| Crystal | Symmetry | System | Theory | Remark | Ionization potential [eV] | observed |
|---|---|---|---|---|---|---|
| CCaFKO3 | P-6m2 | (11-20) facet, film thickness 5.2 Å | DFT (PBE) | - | 5.59 | - |
| Al2H8Mg | P-3m1 | two-dimensional structure, 1 monolayer | SCAN | - | 8.19 | - |
| rock-salt OZn | Fm-3m | (001) facet, film thickness 8.5 Å | PBE+D3(BJ) | - | 5.08 | OZn (P63mc): ionisation energy = 7.82 eV (photoemission threshold) |
| Al2O3 | - | (0001)-oriented film, roughly 9 Å in thickness, outermost Al sites occupied by Sc | SCAN | - | 3.03 | - |
| PbFCl-type OSZr | - | (100) facet, film thickness 7.2 Å | DFT (r2SCAN) | - | 6.13 | - |
| GaInS3 | R3c | (11-20) facet, film thickness 9.5 Å | HSE06@PBE | - | 7.14 | - |
| zinc-blende GaAs | F-43m | (110) surface, 4.0 Å film | SCAN | - | 5.43 | ionisation energy = 5.47 eV (single crystal, (110) face, cleaved surface, photoelectric yield spectra) |
| HPbOCl | C2/m | sheet, 1 layer | rev-vdW-DF2 | - | 6.14 | - |
| zinc-blende Si0.5Ge0.5 | - | (110) facet, hydrogen-terminated film, 3.9 Å thick | DFT (r2SCAN) | - | 5.14 | - |
| O10PdPtTe4 | P-1 | two-dimensional structure, 2L | hybrid DFT (HSE06) | - | 5.39 | - |
| skippenite (Bi2Se2Te) | - | two-dimensional structure, 2L | PBEsol+D3(BJ) | - | 5.34 | - |
| GaTe | - | neutral Te(Ga) (site 2 of 3) in a sheet, 36-site supercell | DFT (PBEsol) | doubtful | 4.62 | - |
| quartz-type GeO2 | - | (0001) facet, film thickness 7.6 Å | PBE+D3(BJ) | - | 8.20 | - |
| ordered Sb2S1.5Te1.5 | - | neutral V(S) (3-fold site) in a sheet, 20-site supercell | r2SCAN+D3(BJ) | - | 4.93 | - |
| Ga4AlSb5 | Imm2 | (100) surface, 4.4 Å film | DFT (PBE) | - | 4.90 | - |
| R8 Ge | - | (10-10) facet, hydrogen-terminated film, 3.6 Å thick | DFT (r2SCAN) | - | 5.50 | - |